InMe3 adsorbed on α-cristobalite SiO2(101) with 4.9 single silanols per nm² (molecular adsorption, coverage 0.61 nm⁻²) was studied in RPA@PBEsol//r2SCAN+rVV10 (remark: not checked against measurements), where its adsorbate binding energy E$_{b}$ (more negative = stronger binding) equals -0.69 eV.
S adsorbed on a freestanding MoS$_{2}$ monolayer (0.72 adsorbates per nm²) was studied in RPBE-D3//r2SCAN+rVV10 (remark: not checked against measurements), where its adsorbate binding energy E$_{b}$ (more negative = stronger binding) equals -2.02 eV.
ZrCl$_{4}$ adsorbed on H-terminated Si(110), with one H on each top Si atom (molecular adsorption, coverage 0.80 nm⁻²) was studied in HSE06-D3//r2SCAN+rVV10 (remark: not checked against measurements), where its adsorbate binding energy E$_{b}$ (more negative = stronger binding) equals -0.54 eV.
CoCp(CO)2 adsorbed on bare W(110) (molecular adsorption, coverage 0.88 nm⁻²) was studied in vdW-DF2 (remark: the same calculation in r2SCAN+rVV10 missed its lab check; at best metastable, as a reacted form is lower in r2SCAN+rVV10), where its adsorbate binding energy E$_{b}$ (more negative = stronger binding) equals -2.02 eV.
Within r2SCAN+rVV10, atomic O adsorbed on fluorinated β-Ga2O3(010), with 2.9 terminal F and 8.7 bridging F per nm² (0.73 adsorbates per nm²) (remark: not checked against measurements; the surface is metastable, as it has a lower form; a bond of the surface opens) is found to have an adsorbate binding energy E$_{b}$ (more negative = stronger binding) of -1.53 eV and an adsorption energy relative to ½ O$_{2}$ of 1.30 eV.
HCOOH* on F-precovered Mo(110), 10.7 F nm⁻² (slab cell with a surface area of 1.12 nm²) was studied in rev-vdW-DF2 (remark: this method missed its lab check on clean surfaces; the layer rearranges into a higher form than its reference, and a lower one may exist; the layer has a lower arrangement that the search missed), where its adsorption energy ΔE$_{ads}$ (exothermic negative) equals -1.40 eV and its adsorption energy difference from the bare surface (positive if weaker) equals 0.29 eV.
Within r2SCAN+rVV10//rev-vdW-DF2, cyclo[CH2CH2CH2CH2CHCH] adsorbed on Ir(211) (remark: the same calculation in rev-vdW-DF2 missed its lab check) is found to have an adsorption energy ΔE$_{ads}$ (exothermic negative) of -2.48 eV and a formation energy relative to CH$_{4}$(g) and H$_{2}$(g) of 3.43 eV.
Hacac adsorbed on Si-terminated CoSi2(111) (Hacac: acetylacetone (enol)) was studied in rev-vdW-DF2 (remark: this method missed its lab check), where its adsorption energy ΔE$_{ads}$ (exothermic negative) equals -0.88 eV and its formation energy E$_{f}$ with respect to gaseous CH$_{4}$, H$_{2}$O and H$_{2}$ equals 4.42 eV.
O$_{2}$ adsorbed on the Rh(111) surface with 1.9 preadsorbed Cp ligands per nm² (slab cell with a surface area of 1.57 nm²) was studied in RPBE//rev-vdW-DF2 (remark: the same calculation in rev-vdW-DF2 missed its lab check on clean surfaces), where its adsorption energy ΔE$_{ads}$ (exothermic negative) equals -1.02 eV.
Within rev-vdW-DF2//r2SCAN+rVV10, SiH4 adsorbed on 4H-SiC(0001), with one H on each top Si atom (coverage 1.02 per nm², intact) (remark: not checked against measurements) is found to have an adsorbate binding energy E$_{b}$ (more negative = stronger binding) of -0.14 eV.
N$_{2}$H$_{4}$ on fluorinated alpha-Al$_{2}$O$_{3}$(0001) with 15.3 bridge-bonded F per nm² (molecular adsorption, coverage 0.73 nm⁻²) was studied in rev-vdW-DF2//r2SCAN+rVV10 (remark: not checked against measurements), where its adsorbate binding energy E$_{b}$ (more negative = stronger binding) equals -0.22 eV.
Within rev-vdW-DF2//r2SCAN+rVV10, the HCl + clean bixbyite In$_{2}$O$_{3}$(111) system (molecular adsorption, coverage 0.56 nm⁻²) (remark: not checked against measurements; at best metastable, as a reacted form is lower in r2SCAN+rVV10) is found to have an adsorbate binding energy E$_{b}$ (more negative = stronger binding) of -0.31 eV.